Simulation summary

a Se vacancy with added F near the interface of amorphous Al2O3 on monolayer WSe2, 1.6 Å into the monolayer WSe2 from interface 1 | HSE06+D3(BJ) (remark: one site in one model; not checked against measurements) | binding energy (positive if bound) relative to interstitial F 0.1 Å into the amorphous Al2O3 (Fermi level at the CBM of monolayer WSe2) 0.67 eV